monoclinic Au₆In₂Sn (C2/m) by DFT (LDA) -> energy of formation -0.13 eV/atom
TiMo2S5Se (Cm), sheet, 1 layer by rVV10 -> energy of formation -0.88 eV/atom
trigonal CCr₂Mo₂N₃ (P3m1) by DFT (LDA) (remark: doubtful: it includes the strain energy of another functional's geometry) -> energy of formation -0.67 eV/atom
rhombohedral Ca₄GePt₄Si₃ (R3) by rev-vdW-DF2 (remark: doubtful: it includes the strain energy of another functional's geometry) -> energy of formation -0.94 eV/atom
rhombohedral AlRu₄Ta₃ (R3̄m) by r2SCAN+rVV10 (remark: doubtful: it includes the strain energy of another functional's geometry) -> energy of formation -0.56 eV/atom
MoWPd4 (Pmmn) by PET-OMat-S (machine-learned potential) -> energy of formation -0.10 eV/atom
ZnAl2O4 (Cmcm) by DFT (LDA) (remark: doubtful: it includes the strain energy of another functional's geometry) -> energy of formation -2.91 eV/atom; vs expt.: ZnAl2O4 (Fd-3m): formation enthalpy -2071 kJ/mol (298 K)
BaSr2TaN3 (Amm2) by DFT-HSE06 -> energy of formation -0.92 eV/atom
Zr3Pt2AuAl3 (P-62m) by SOGGA -> energy of formation -0.88 eV/atom
orthorhombic Cs₄Hg₄K₃RbTe₄ (P222) by MACE-MPA-0 (machine-learned potential) -> energy of formation -0.77 eV/atom
Zn4CuNiSe8 (F-43m) by PET-OMat-S (machine-learned potential) -> energy of formation -0.22 eV/atom
orthorhombic Au₂Nb₃Ta (Imma) by DFT-HSE06 -> energy of formation -0.14 eV/atom
Pd2AuZn6 (P-62m) by DFT-PBEsol -> energy of formation -0.29 eV/atom
TaMoS3Se (Cm), sheet, 1 layer by DFT-r2SCAN (remark: doubtful: it includes the strain energy of another functional's geometry) -> energy of formation -1.01 eV/atom
trigonal lead iodide (P3m1) by DFT (LDA) (remark: doubtful: it includes the strain energy of another functional's geometry) -> energy of formation -0.93 eV/atom; vs expt.: PbI2 (P-3m1): formation enthalpy -175 kJ/mol (298 K)
MoRh (P4/mmm) by MS0 (remark: doubtful: it includes the strain energy of another functional's geometry) -> energy of formation -0.22 eV/atom
hexagonal InSn (P6̄m2) by optPBE-vdW (remark: doubtful: it includes the strain energy of another functional's geometry) -> energy of formation 0.08 eV/atom
orthorhombic SbSeZr (Immm) by PET-OMAD-S (machine-learned potential) -> energy of formation -0.95 eV/atom
orthorhombic Ba₃O₈Sr (Immm) by DFT-HSE06 -> energy of formation -1.90 eV/atom
tetragonal AlGaTi₁₀Zn₈ (I4/mmm) by DFT-PBEsol -> energy of formation -0.27 eV/atom
chalcopyrite magnesium silicon arsenide by PET-OMAD-S (machine-learned potential) -> energy of formation -0.28 eV/atom
tetragonal MgO₂Zn (P4/nmm) by DFT-PBEsol -> energy of formation -2.07 eV/atom
trigonal FrH₃K₂ (P3̄m1) by PET-MAD-S 1.6+D3(BJ) (machine-learned potential) -> energy of formation -0.24 eV/atom
orthorhombic SnW₅ (Cmmm) by DFT-PBEsol -> energy of formation 0.30 eV/atom
hexagonal Al₃IrNi₂Y₃ (P6̄2m) by DFT-PBEsol -> energy of formation -0.68 eV/atom
orthorhombic N₃Sr₃Ta (Cmcm) by DFT-PBEsol -> energy of formation -1.01 eV/atom
orthorhombic AgAu₂CuSn₂ (Cmme) by DFT-HSE06 (remark: doubtful: it includes the strain energy of another functional's geometry) -> energy of formation -0.07 eV/atom
cubic CuHfIrSc (F4̄3m) by r2SCAN+D3(BJ) -> energy of formation -0.69 eV/atom
MoRuGe4 (P21/m) by rev-vdW-DF2 (remark: doubtful: it includes the strain energy of another functional's geometry) -> energy of formation -0.12 eV/atom
KTaN2 (I-42d) by r2SCAN+rVV10 -> energy of formation -1.13 eV/atom
monoclinic Na₂S₄SbSc (P2/m) by DFT-PBEsol -> energy of formation -1.23 eV/atom
triclinic Br₃CdCl₃RbSb (P1) by rSCAN (remark: doubtful: it includes the strain energy of another functional's geometry) -> energy of formation -1.30 eV/atom